Computed values

crystal; space group; system; method; remark; Fe–N nearest-neighbour bond length for charge +1 [Å]; iron displacement from the lattice site in the +1 charge state [Å]; Fe–N nearest-neighbour bond length for charge 0 [Å]; iron displacement from the lattice site in the 0 charge state [Å]; Fe–N nearest-neighbour bond length for charge -1 [Å]; iron displacement from the lattice site in the -1 charge state [Å]
Si2CN4 (silicon carbodiimide nitride); Aea2, No. 41; substitutional Fe impurity at the C site; r²SCAN; this charge state isn't settled; 1.68; 1.06; 1.69; 1.07; 1.75; 1.00